Simulation summary

- CC(O)CHC(C)O adsorbed on Rh(211): optB88-vdW//rev-vdW-DF2 (remark: the same calculation in rev-vdW-DF2 missed its lab check) formation energy (against CH4(g), H2O(g) and H2(g)) 5.89 eV
- CH<sub>3</sub>CH<sub>2</sub>CH<sub>2</sub>(ads) on Ru(10-15): optB88-vdW//rev-vdW-DF2 (remark: the same calculation in rev-vdW-DF2 missed its lab check) formation energy (against CH4(g) and H2(g)) 1.01 eV
- MoO(NH)Cl3 adsorbed on Mo/N-terminated β-Mo2N(001): optB88-vdW//rev-vdW-DF2 (remark: the same calculation in rev-vdW-DF2 missed its lab check) formation energy (against Mo(s), HCl(g), NH3(g), H2O(g) and H2(g)) -6.60 eV
- N on O's site in amorphous In-Ga-Zn oxide (In:Ga:Zn = 3:2:1), at an O site originally bonded to Ga at 2.00 Å, In at 2.15 Å, In at 2.17 Å, In at 2.23 Å, Fermi level at the conduction band minimum, against ½N2 and ½O2: HISS (remark: a learned potential made the glass; not checked against measurements, and a related check on crystals missed; a single hole may be bound too weakly; one site in one model) formation energy (charge 0) 5.25 eV
- substitutional F at the O site in a-InGaZnO with In:Ga:Zn = 2:1:2, at an O site originally bonded to Zn at 1.93 Å, Zn at 1.93 Å, In at 2.16 Å, In at 2.22 Å, Fermi level at the conduction band minimum, against ½F2 and ½O2: HSE06 (remark: a learned potential made the glass; not checked against measurements; one site in one model) formation energy (charge +1) -0.68 eV
- SiCH3 on Si-terminated Mo3Si(110): optB88-vdW//rev-vdW-DF2 (remark: the same calculation in rev-vdW-DF2 missed its lab check) formation energy (against CH4(g), SiH4(g) and H2(g)) -0.41 eV
- F on O's site in amorphous In-Zn oxide (In:Zn = 1:2), at an O site originally bonded to Zn at 1.99 Å, In at 2.17 Å, In at 2.19 Å, In at 2.35 Å, Fermi level at the conduction band minimum, against ½F2 and ½O2: DD-PBE0 (remark: a learned potential made the glass; not checked against measurements; one site in one model) formation energy (charge +1) -1.16 eV, formation energy (charge -1) 1.03 eV
- CCN on δ-Ni<sub>2</sub>Si(100), Ni-terminated, in the b < a < c axis setting: r2SCAN+rVV10//rev-vdW-DF2 (remark: the same calculation in rev-vdW-DF2 missed its lab check) formation energy (against CH4(g), NH3(g) and H2(g)) 5.05 eV
- BCl(ads) on Mo(110): rev-vdW-DF2 (remark: this method missed its lab check) formation energy (against BH3(g), HCl(g) and H2(g)) -2.41 eV
- hole-induced peroxide defect (self-trapped holes, net charge +2) in underdense amorphous InGaZnO<sub>4</sub> (5.24 g/cm³), on atoms within a few Å of an O site at the top of the valence band, originally bonded to Zn at 1.83 Å, Zn at 1.90 Å, In at 2.11 Å, Fermi level at the conduction band minimum, against the perfect film: HSE06 (remark: a learned potential made the glass; not checked against measurements, and a related check on crystals missed; one site in one model) formation energy (charge +2) 4.24 eV
- Cl on O's site in amorphous Ga2O3, at an O site originally bonded to Ga at 1.79 Å, Ga at 1.86 Å, Ga at 1.98 Å, Fermi level at the conduction band minimum, against ½Cl2 and ½O2: DD-PBE0 (remark: a learned potential made the glass; not checked against measurements; one site in one model; the ion has left its site, so it's more like an interstitial near a neutral vacancy; includes a lasting rearrangement of the glass) formation energy (charge -1) 2.36 eV
- (O<sub>2</sub>)_i in amorphous In–Ga–Zn–O (In:Ga:Zn = 2:1:3), at a site beside a void where it rests at charge 0 as a triplet O2 molecule, with O bonded to no metal, and O bonded to Zn at 2.19 Å, Fermi level at the conduction band minimum, against O2 gas: HISS (remark: a learned potential made the glass; not checked against measurements, and a related check on crystals missed; without dispersion; one site in one model) formation energy (charge 0) 1.33 eV, formation energy (charge -1) -0.07 eV, formation energy (charge -2) -1.01 eV
- oxygen vacancy (V_O) close to the interface between amorphous HfO<sub>2</sub> and amorphous InGa<sub>3</sub>Zn<sub>2</sub>O<sub>8</sub>, 5.0 Å into the amorphous InGa3Zn2O8 from interface 2, at a site bonded to 2 Ga + 1 In, Fermi level at the VBM of amorphous InGa3Zn2O8, against O2 molecules: r2SCAN (remark: one site in one model; includes a wider rearrangement of the stack; not checked against measurements) formation energy (charge +1) 2.90 eV
- SiBr<sub>2</sub>CH<sub>3</sub> adspecies on the Si termination of NbSi<sub>2</sub>(10-12): optB88-vdW//rev-vdW-DF2 (remark: the same calculation in rev-vdW-DF2 missed its lab check; some starts fell apart, so it may be short-lived) formation energy (against CH4(g), SiH4(g), HBr(g) and H2(g)) -2.44 eV
- interstitial hydrogen near the SiO<sub>2</sub>/Si(110) heterointerface, 1.5 Å into the Si from interface 1, bonded to 2 Si at charge +1, bonded to 1 Si at charge -1, Fermi level at the VBM of Si, against H2 molecules: r2SCAN (remark: one site in one model; its depth differs with its charge; not checked against measurements) formation energy (charge -1) 2.12 eV
- ZrBr2 adsorbed on Si-terminated ZrSi2(021) (axes c < a < b): RPBE//rev-vdW-DF2 (remark: the same calculation in rev-vdW-DF2 missed its lab check) formation energy (against Zr(s), HBr(g) and H2(g)) -3.92 eV
- substitutional nitrogen impurity (N_O) in an amorphous oxide of In and Ga in the atomic ratio 1:2, at an O site originally bonded to Ga at 1.86 Å, Ga at 1.87 Å, Ga at 2.06 Å, Fermi level at the conduction band minimum, against ½N2 and ½O2: HSE06 (remark: a learned potential made the glass; not checked against measurements, and a related check on crystals missed; one site in one model) formation energy (charge +1) 5.86 eV, formation energy (charge -1) 3.68 eV
- interstitial O in amorphous In-Zn-O with an In/Zn atomic ratio of 5/1, at a site where it rests at charge 0 as a peroxide ion, with O bonded to In at 2.12 Å, In at 2.19 Å, and O bonded to In at 2.18 Å, In at 2.42 Å, Fermi level at the conduction band minimum, against ½O2: HISS (remark: a learned potential made the glass; not checked against measurements, and a related check on crystals missed; a single hole may be bound too weakly; one site in one model) formation energy (charge -1) 0.72 eV
- Ta monovacancy in a-Ta<sub>36</sub>Si<sub>14</sub>N<sub>50</sub>, mean over sites: RPBE on r2SCAN geometries (remark: not checked against measurements; a learned potential made the glass; only 1 site gave a value; sites were chosen for an easy hop of the host's atom) formation energy (against bulk Ta) 1.80 eV
- interstitial O in amorphous Ga-Zn-O with an Ga/Zn atomic ratio of 1/2, at a site where it rests at charge 0 as a peroxide ion, with O bonded to Zn at 1.92 Å, Zn at 2.08 Å, and O bonded to Ga at 1.88 Å, Zn at 2.03 Å, Fermi level at the conduction band minimum, against ½O2: r2SCAN (remark: a learned potential made the glass; not checked against measurements, and a related check on crystals missed; one site in one model) formation energy (charge 0) 0.82 eV
- CH<sub>3</sub>C(CH)OH adsorption on Si-terminated MnP-type RhSi(011), axes ordered b < a < c: rev-vdW-DF2 (remark: this method missed its lab check) formation energy (against CH4(g), H2O(g) and H2(g)) 2.56 eV
- H_i defect in amorphous In-Ga-Zn oxide, cation ratio In:Ga:Zn = 2:2:1, mean over 5 sites with 1 In + 1 Ga around the hydroxyl's O, Fermi level at the conduction band minimum, against ½H2: HSE06 (remark: a learned potential made the glass; not checked against measurements) formation energy (charge +1) -0.61 eV
- adsorbed CH<sub>3</sub>C(CH<sub>2</sub>)(CH<sub>3</sub>)N on Si-terminated tetragonal WSi<sub>2</sub>(112): rev-vdW-DF2 (remark: this method missed its lab check) formation energy (against CH4(g), NH3(g) and H2(g)) 1.79 eV
- CH<sub>3</sub>CCH<sub>2</sub>N(CH<sub>3</sub>)CH<sub>3</sub>/NiSi(111) with mixed Ni/Si termination: rev-vdW-DF2 (remark: this method missed its lab check) formation energy (against CH4(g), NH3(g) and H2(g)) 2.96 eV
- AlH3I adsorbed on Al-terminated θ-CuAl2(001): rev-vdW-DF2 (remark: this method missed its lab check) formation energy (against Al(s), HI(g) and H2(g)) -2.39 eV
- substitutional nitrogen impurity (N_O) in an amorphous oxide of In and Ga in the atomic ratio 2:1, at an O site originally bonded to In at 2.14 Å, In at 2.16 Å, In at 2.20 Å, In at 2.38 Å, Fermi level at the conduction band minimum, against ½N2 and ½O2: HSE06 (relaxed in HSE06) (remark: a learned potential made the glass; not checked against measurements, and a related check on crystals missed; one site in one model) formation energy (charge +1) 5.00 eV, formation energy (charge 0) 4.71 eV, formation energy (charge -1) 3.70 eV
- Al(dmap) adsorbed on Ni(111), dmap: 1-dimethylamino-2-propoxide: r2SCAN+rVV10//rev-vdW-DF2 (remark: the same calculation in rev-vdW-DF2 missed its lab check) formation energy (against Al(s), CH4(g), H2O(g), NH3(g) and H2(g)) 1.86 eV
- an interstitial O2 molecule in amorphous In-Ga oxide (In:Ga = 1:1), at a site beside a void where it rests at charge 0 as a triplet O2 molecule, with O bonded to no metal, and O bonded to no metal, Fermi level at the conduction band minimum, against O2 gas: HSE06 (remark: a learned potential made the glass; not checked against measurements, and a related check on crystals missed; without dispersion; one site in one model) formation energy (charge 0) 1.21 eV, formation energy (charge -1) 0.55 eV, formation energy (charge -2) -0.24 eV
- interstitial-type H defect near the boundary of non-crystalline Al<sub>2</sub>O<sub>3</sub> on non-crystalline SiO<sub>2</sub>, 0.3 Å into the amorphous SiO2 from interface 2, bonded to 1 O at charge +1, bonded to 1 Al at charge -1, Fermi level at the VBM of amorphous Al2O3, against H2 molecules: r2SCAN (remark: one site in one model; its depth differs with its charge; not checked against measurements) formation energy (charge +1) -2.00 eV, formation energy (charge -1) 3.89 eV
- CoCl adsorbed on Si-terminated CoSi2(111) precovered with 16.1 Si per nm², 1.12 nm² cell: r2SCAN+rVV10//rev-vdW-DF2 (remark: the same calculation in rev-vdW-DF2 missed its lab check on clean surfaces) formation energy (against Co(s), HCl(g) and H2(g)) -0.73 eV, change in adsorption energy from the clean surface (positive if weaker) 0.32 eV
- N_O defect in amorphous In<sub>2</sub>O<sub>3</sub>, at an O site originally bonded to In at 2.02 Å, In at 2.10 Å, In at 2.16 Å, Fermi level at the conduction band minimum, against ½N2 and ½O2: r2SCAN (remark: a learned potential made the glass; not checked against measurements, and a related check on crystals missed; one site in one model; in a larger cell the conduction band may take its electrons) formation energy (charge -1) 4.80 eV
- CH<sub>2</sub>CCH adspecies on the Si termination of TaSi<sub>2</sub>(10-12): optB88-vdW//rev-vdW-DF2 (remark: the same calculation in rev-vdW-DF2 missed its lab check; the surface itself rearranges) formation energy (against CH4(g) and H2(g)) 2.83 eV